First-principles data

We ran PBEsol on a single adatom of Mo on Ru(0001) with one quarter of its top-layer sites taken by Sn (remark: the same calculation in r2SCAN+rVV10 missed its lab check on metal adatoms; the added element's arrangement is assumed) and found that its energy change on adsorbing an isolated atom on the surface (negative if bound) is -5.608 eV.

When a single adatom of Ru on Ta(110) with one quarter of its top-layer sites taken by Zr is calculated with r²SCAN+rVV10 (remark: this method missed its lab check on metal adatoms; the slab's magnetism may be an artefact; the added element's arrangement is assumed), the energy change on adsorbing an isolated atom on the surface (negative if bound) is -7.128 eV.

When a Cl adatom on Ag(111) is calculated with r²SCAN+rVV10 (remark: not checked against measurements), the energy change on adsorbing an isolated atom on the surface (negative if bound) is -3.285 eV.

When an isolated Cu adatom on one Pt layer pseudomorphic with W(110) is calculated with PBEsol (remark: the same calculation in r2SCAN+rVV10 missed its lab check on metal adatoms; the added element's arrangement is assumed), the energy change on adsorbing an isolated atom on the surface (negative if bound) is -3.396 eV.

When an isolated Cu adatom on one Ru layer pseudomorphic with Rh(111) is calculated with r²SCAN+rVV10 (remark: this method missed its lab check on metal adatoms; the slab's magnetism may be an artefact; the added element's arrangement is assumed), the energy change on adsorbing an isolated atom on the surface (negative if bound) is -3.706 eV.

We ran r²SCAN+rVV10 on a single Cu adatom on Co(0001) with Ir in a quarter of its top layer (remark: this method missed its lab check on metal adatoms; the added element's arrangement is assumed) and found that its energy change on adsorbing an isolated atom on the surface (negative if bound) is -3.357 eV.

When a single Ru adatom on Cu(100) with Cr in a quarter of its top layer is calculated with PBEsol (remark: the same calculation in r2SCAN+rVV10 missed its lab check on metal adatoms; a lower site may have been missed; functionals disagree on its spin; the added element's arrangement is assumed), the energy change on adsorbing an isolated atom on the surface (negative if bound) is -5.753 eV.

When a N adatom on Ir(111) is calculated with RPBE (remark: not checked against measurements), the energy change on adsorbing an isolated atom on the surface (negative if bound) is -4.882 eV.